Calculated properties

1. La_Mo defect in a free-standing 2H-MoTe₂ monolayer: rev-vdW-DF2 (remark: such values missed their lab check) E(1+/0) - E_VBM -0.13 eV, E_CBM - E(1+/0) 1.24 eV, position of the +1/0 defect transition level relative to E_vac -5.21 eV, E(0/1−) - E_VBM 0.51 eV, E_CBM - E(0/1−) 0.59 eV, position of the 0/-1 defect transition level relative to E_vac -4.57 eV
2. Pt on S's site in free-standing monolayer 1T-HfS2: hybrid DFT (HSE06) (remark: the same atoms are lower as another defect; no stable state was found at the charge between them; an unsure charge correction; such values missed their lab check) E(2+/0) - E_VBM 0.19 eV, E_CBM - E(2+/0) 1.99 eV, position of the +2/0 defect transition level relative to E_vac -6.87 eV
3. amorphous In-Ga-Zn-O (In:Ga:Zn = 2:3:1), Zn atom (bonded to 6 O; to 5 O without the defect; 2.23 Å from the defect) at an O vacancy (charge +2; the missing O was bonded to 1 In, 2 Ga and 1 Zn; nearest metals In at 2.0 Å, Ga at 2.0 Å, Zn at 2.2 Å, Ga at 2.4 Å and Ga at 3.4 Å): LAK on r2SCAN geometries (remark: such values missed their lab check; a learned potential made the glass; includes a lasting rearrangement of the glass; the sign means little, as η is near 1) nuclear quadrupole coupling constant C_Q of ⁶⁷Zn 11.7 MHz
4. hexagonal La₂O₃, Ni dopant on a La site (Ni_La), charge +1, spin 2, about Cs symmetry, nucleus: La with 7 O at 2.35 to 2.79 Å, 3.93 Å from the atom with the most spin, mean of 2 alike: DD-PBE0 on HSE06 geometries (remark: hardly checked against measurements for such a metal; a lower, rearranged state exists; the isotropic part lacks core polarization) ¹³⁹La isotropic hyperfine coupling constant 4.80 MHz, axial component T of the ¹³⁹La A-tensor (A∥ = a_iso + 2T) 0.98 MHz
5. trisilylamine adsorbed on Si(110), with one H on each top Si atom, molecular adsorption, coverage 0.80 nm⁻²: r2SCAN+rVV10 surface distortion energy 0.00 eV, energy cost of distorting the adsorbate from its free geometry to its adsorbed geometry 0.01 eV, interaction energy of the strained adsorbate and surface in the distortion/interaction analysis -0.37 eV, adsorption energy contribution from nonlocal vdW correlation -0.27 eV
6. HF + Zn(OH)(SeH)(H₂O)₂ reaction yielding ZnF(OH)(H₂O)₂ + SeH₂ in water, undissociated solutes at 1 mol L⁻¹ in pure water, no explicit solvent molecules: ωB97M-V/C-PCM//B3LYP-D4 (remark: checked against only a few measurements) ΔG_rxn at 25 °C 14.7 kJ mol⁻¹
7. gaseous RhCl(PF3)2, N₂ bath gas at 100 Pa, reactant at 10 Pa: ωB97M(2)//PBE0-D3(BJ) (remark: not checked against measurements) base-10 logarithm of the equilibrium fraction of formula units that are monomeric at 100 °C -11.4, base-10 logarithm of the equilibrium fraction of formula units that are monomeric at 200 °C -7.4, base-10 logarithm of the equilibrium fraction of formula units that are monomeric at 300 °C -4.8
8. amorphous In-Ga-Zn-O (In:Ga:Zn = 2:1:2), O atom (bonded to 3 In and 1 Ga; 3.44 Å from the defect) at an O vacancy (charge 0; the missing O was bonded to 1 In, 1 Ga and 1 Zn; nearest metals Ga at 1.6 Å, In at 1.6 Å, Zn at 2.0 Å, In at 3.3 Å and Zn at 3.4 Å): LAK on r2SCAN geometries (remark: such values missed their lab check; a learned potential made the glass) ¹⁷O C_Q 2.41 MHz
9. alpha-Al2O3 (space group R-3c), Se on O's site, charge +1, spin 1/2, about C2 symmetry, nucleus: Al with 6 O at 1.85 to 2.04 Å, 4.74 Å from the atom with the most spin, mean of 2 alike: PBEsol on HSE06 geometries (remark: this charge is never the stable one; the isotropic part lacks core polarization) isotropic ²⁷Al HFCC 7.12 MHz, ²⁷Al anisotropic hyperfine constant b (A∥ = a + 2b) 1.34 MHz
10. planar-constrained hexagonal h-Zn₀.₆₇Mg₀.₃₃O doped with Sc on 8.33% of cation sites and charge-balanced by 4.17% cation vacancies, relaxed lattice parameters and positions (zero stress), one Zn₂₆Mg₁₆Sc₄O₄₈ SQS, no configurational averaging: HSE06 on r2SCAN+rVV10 geometries (remark: not checked against measurements) energy above the wurtzite phase 8.9 meV per formula unit
11. rutile SnO₂, pair made of a Ga dopant on a Sn site and a Zn dopant on a Sn site (Ga_Sn–Zn_Sn), charge -2, spin 1/2, about Cs symmetry, nucleus: O with 1 Ga at 2.09 Å, 1 Sn at 2.14 Å and 1 Zn at 2.29 Å, with the most spin: PBEsol on HSE06 geometries ¹⁷O hyperfine coupling (Axx + Ayy + Azz)/3 -23.9 MHz, anisotropic ¹⁷O hyperfine coupling constant b (A∥ = a + 2b) -92.9 MHz, ¹⁷O CQ -7.59 MHz, net spin within the atom's Voronoi cell 0.651 electrons
12. zircon-type HfSiO₄, Rh dopant on a Si site (Rh_Si): hybrid DFT (HSE06) dNN(Rh–O) at q = +2 1.74 Å, off-center distance of the Rh dopant, charge state +2 0.30 Å, dNN(Rh–O) at q = +1 1.79 Å, off-center distance of the Rh dopant, charge state +1 0.00 Å, dNN(Rh–O) at q = 0 1.83 Å, off-center distance of the Rh dopant, charge state 0 0.01 Å
13. MoP (space group P6̄m2), C interstitial (Cᵢ), lowest-energy site, C coordinated by 3 Mo and 6 P: DFT (r2SCAN) shortest C-Mo interatomic distance 2.01 Å, shortest C-P interatomic distance 2.51 Å, shortest distance from C to any Mo site of the undistorted host lattice 1.87 Å
14. substitutional N on the O site in amorphous In-Zn-O (In:Zn = 5:1), in place of an O atom that had three In nearest neighbors at 2.05, 2.09 and 2.09 Å: HISS (remark: a learned potential made the glass; not checked against measurements, and a related check on crystals missed; a single hole may be bound too weakly; one site in one model; may include the glass's own relaxation; includes a lasting rearrangement of the glass) effective electron correlation energy (U) -0.24 eV
15. perovskite BaZrO₃ supercell of 8 formula units with 1 Zr replaced by Sc and 1 H added interstitially, lowest-energy ordering sampled, stress-free Pm structure, pseudocubic axes labeled so that a ≤ b ≤ c: DFT-LDA (remark: the same calculation in r2SCAN+rVV10 missed its lab check) a-axis soft-mode frequency 117 cm⁻¹, frequency of the b-polarised soft phonon 106 cm⁻¹, soft phonon frequency for polarization along c 137 cm⁻¹, fractional soft-mode contribution to ε_ion along a 0.15, relative weight of the soft mode in the phonon part of the permittivity (E ∥ b) 0.22, soft-mode fraction of the ionic dielectric constant along c 0.26
16. gaseous Sb(NH2)2, name: diamidoantimony: binary-encounter-Bethe (BEB) theory on G0W0 levels//ωB97X-D3(BJ) (remark: not checked against measurements) incident electron energy at maximum ionization cross section 64 eV
17. amorphous In-Ga-Zn-O (In:Ga:Zn = 1:4:1), O atom (bonded to 1 In, 1 Ga and 1 Zn; 3.82 Å from the defect) at interstitial H (charge +1; as a hydroxyl; nearest metals Ga at 2.4 Å, In at 2.7 Å, Ga at 3.0 Å, Zn at 3.1 Å and Ga at 3.4 Å): HSE06 on r2SCAN geometries (remark: such values missed their lab check; a learned potential made the glass) ¹⁷O C_Q 4.73 MHz
18. the gas-phase dissociative electron attachment e⁻ + BMe2(dmp) → BMe(dmp) + CH3⁻, dmp: 3-dimethylaminopropyl: r2SCAN-D4//ωB97X-D3(BJ) (remark: not checked against measurements) thermochemical reaction threshold ΔE(0 K) 3.78 eV
19. amorphous SiO2 with 4.1 OH per nm², band of the O-H stretch of hydrogen-bonded OH bonded to Si (the higher in wavenumber of 2 such; one mode per cell) at the reacting site before the step O-H* + Si(nPr)(OMe)3 → O-Si(OMe)3* + C3H8, 1.5 nm² cell: DFT (PBEsol) (remark: one small patch, and a learned potential made the glass) average length of the stretching bonds 0.991 Å
20. non-polar orthorhombic (Pbcn) HfO2 with C on 1.56% of the anion sites and compensating vacancies on 1.56% of the O sites, unstrained Hf₃₂CO₆₂ supercell: HSE06 on r2SCAN+rVV10 geometries (remark: not checked against measurements) calculated bandgap energy (counting any defect levels) 3.09 eV
21. an O vacancy near the interface of amorphous Al2O3 on β-Ga2O3(-201), 1.4 Å into the amorphous Al2O3 from interface 1, at a site bonded to 3 Al: hybrid DFT (HSE06) (remark: one site in one model; a metastable level; this method missed its lab check; includes rebonding) vertical level above valence band of β-Ga2O3 (charge +1 to 0) 4.82 eV, reorganisation energy released in charge state 0 after vertical charge transition from +1 1.32 eV, vertical level above valence band of β-Ga2O3 (charge 0 to +1) 1.89 eV, reorganisation energy released in charge state +1 after vertical charge transition from 0 1.60 eV, offset ΔQ of the potential energy minima in the configuration coordinate diagram, +1/0 5.2 amu^½ Å
22. amorphous In-Ga oxide (In:Ga = 1:1), Ga atom (bonded to 5 O; to 4 O without the defect; 2.47 Å from the defect) at interstitial H (charge -1; as a hydroxyl; nearest metals In at 2.4 Å, Ga at 2.4 Å, Ga at 2.5 Å, Ga at 2.8 Å and Ga at 3.1 Å): DFT (r2SCAN) (remark: such values missed their lab check; a learned potential made the glass; it may ionize in a larger cell; metals trap two of the electrons, and in HSE06 such forms are almost never as stable as charge +1) ⁷¹Ga quadrupolar coupling constant C_Q -13.0 MHz, quadrupole asymmetry parameter η 0.37
23. ordered Mg₀.₇₅Cd₀.₂₅Te (space group P4̄3m), P interstitial (Pᵢ), ordered alloy, elemental reference states for all atomic chemical potentials: hybrid DFT (HSE06) (remark: a lower state may be missing; not checked against measurements) E_form (EF at midgap) 2.63 eV, most stable charge state with the Fermi level at midgap -1 e, E_f(q = +1, EF = E_VBM) 1.42 eV, E_f(q = 0, EF = E_VBM) 2.70 eV, E_f(q = -1, EF = E_VBM) 4.01 eV
24. Co_Al substitutional defect at the coincidence-site interface of NiAl(110) and cubic (3C) SiC(111) with Si termination, one impurity atom per 1.16 nm², near-coincidence match of 10:14 surface cells, in-plane rotation 10.9°, misfit accommodated by straining SiC 1.4% and -0.6%: DFT (r2SCAN) (remark: this method missed its lab check; an idealized interface, with no sites tried inside the SiC) effect of solute on work of separation, per solute atom, Rice-Wang (positive = cohesion-enhancing, negative = embrittling), NiAl-side fracture surface carrying the solute 0.27 eV, solute-induced change in the work of separation per unit area, with the solute left on the NiAl fracture surface 0.04 J/m²
25. amorphous HfAl₂O₅ network, reaction Hf-O + H2 → Hf-H + H-O of one molecule with one Hf-O bond, at one 2.09 Å bond picked for a low transition state, with the attacked Hf bonded to 6 O, and the leaving O to 2 Al and 1 Hf at angles of 99° and 111° to the bond, at the transition state: r2SCAN+rVV10 (remark: a learned potential made the glass; other bonds change too; the attacked bond doesn't fully break) separation between the Hf under attack and the departing O 2.27 Å, Hf(attacked)–H(attacking, from the molecule) distance 2.83 Å, distance between the molecule's attacking and transferred hydrogen atoms 1.22 Å, r(leaving O···transferred H) 1.03 Å
26. Si–Si bond cleavage in the silicon cluster model SiH₃-SiH₃ by HF in water, 1 further explicit water, etchant at 1 mol/L, direct path with no adduct: PBE0-D3(BJ)/SMD//B3LYP-D4 (remark: this method missed its lab check; the change with temperature is unreliable; a structure keeps a stray imaginary mode) log10 of the per-bond transition state theory rate in s⁻¹ at 80 °C in 1 M etchant -10.1
27. water-induced Si–Si bond scission in the Si(OH)₃-SiH(SiH₃)₂ cluster model of silicon in aqueous solution, associative reaction in pure water with 3 more waters included explicitly: PBE0-D3(BJ)/SMD//B3LYP-D4 (remark: this method missed its lab check; the change with temperature is unreliable) per-bond log10 TST rate (rate in s⁻¹) in water alone at T = 80 °C -0.5, per-bond log10 TST rate (rate in s⁻¹) in water alone at T = 160 °C 0.2
28. interstitial H near the nitrided SiO₂/4H-SiC(112̄0) interface, 0.2 Å into the 4H-SiC from interface 1, bonded to 1 N at charge +1, bonded to 1 Si at charge -1: hybrid DFT (HSE06) (remark: one site in one model; this method missed its lab check) Hubbard U of the defect level, U_eff, with q = 0 as the middle charge state -2.87 eV
29. freestanding graphene, one impact of a neutral 50 eV Ar atom, normal incidence, impact parameters 1.10 and 1.11 Å to two top-layer C atoms, slab at 0 K, depth measured from the topmost host atom, positive inward: r2SCAN molecular dynamics (remark: one trajectory, not a mean) projectile depth at 30.8 fs 0.00 Å, projectile depth at 50.4 fs 0.50 Å, projectile depth at 131.9 fs 0.48 Å, projectile depth at 224 fs -0.87 Å, projectile depth at 310.5 fs -2.25 Å, projectile depth at 355.4 fs -3.25 Å
30. amorphous In-Ga-Zn-O (In:Ga:Zn = 2:1:1), O atom (bonded to 3 In and 1 Ga; 3.83 Å from the defect) at an O vacancy with one H 2.9 Å away (charge -1; as H on metal; the missing O was bonded to 2 In, 1 Ga and 1 Zn; the metals nearest to the vacant site are Ga at 1.6 Å, In at 1.9 Å, Zn at 2.3 Å, In at 2.3 Å and Zn at 3.0 Å): DFT (r2SCAN) (remark: such values missed their lab check; a learned potential made the glass; it may ionize in a larger cell; metals trap two of the electrons, and in HSE06 such forms are almost never as stable as charge +1) ¹⁷O C_Q 2.93 MHz, quadrupole asymmetry parameter η 0.70
31. Si₀.₇₅Ge₀.₂₅(110)/SiO₂ heterostructure with the Si₀.₇₅Ge₀.₂₅ epitaxially strained to Si, O atom (bonded to 2 Si at 1.63 to 1.64 Å with an angle of 125°; 2.5 Å from the defect's centre; 1.1 Å into the amorphous SiO2 from the interface) at interstitial H (charge +1; 1.4 Å into the Si0.75Ge0.25 from the interface) in a stack: PBEsol ΔSCF on HSE06 geometries (remark: atoms' shifts narrowly missed their lab check; one small model of the interface) EB(O 1s, with defect) − EB(O 1s, same atom without defect) 0.58 eV, initial-state term of ΔEB(O 1s) relative to the same atom in the defect-free model 0.62 eV, ΔEB^final(O 1s), screening term only, vs. the same atom without the defect -0.04 eV
32. Ru(0001) with a quarter monolayer of atomic oxygen adsorbed at hcp hollows in a (2×2) arrangement, Si atom (bonded to O and 3 C) of intact adsorbed SiMe3(OH), θ = 0.99 nm⁻²: PBEsol ΔSCF on r2SCAN+rVV10 geometries (remark: not checked against measurements; the hole is probably overscreened in this small cell) core-level Si 2p3/2 binding-energy shift (relative to Si bonded to O and 3 C in gaseous SiMe3(OH), after adding the adsorbate-free surface's work function) -0.15 eV